Calculated properties

With r2SCAN on HSE06 geometries, we obtain for Ge on Zr's site next to La on Zr's site in monoclinic ZrO2 in P21/c (charge 0, spin 1/2, about C1 symmetry, nucleus: O with 3 Zr at 2.13 to 2.18 Å and 1 O at 2.15 Å, with the most spin) (remark: a lower, rearranged state exists; in a test radical the isotropic part was over 25% off the all-electron value) an isotropic hyperfine parameter a for ¹⁷O of -92.1 MHz and a ¹⁷O anisotropic hfi parameter (A∥ − a)/2 of -85.3 MHz.
With PBEsol on HSE06 geometries, we obtain for the point defect Ir_Al in α-alumina in R-3c, #167 (charge -3, spin 1/2, about C1 symmetry, nucleus: O with 3 Al at 1.78 to 1.88 Å, 2.55 Å from the atom with the most spin) (remark: this charge is never the stable one) an isotropic hyperfine parameter a for ¹⁷O of -16.7 MHz, a ¹⁷O anisotropic hfi parameter (A∥ − a)/2 of -3.85 MHz, a CQ(¹⁷O) of 2.48 MHz and a spin-up minus spin-down electron count in the atom's Voronoi cell of 0.029 electrons.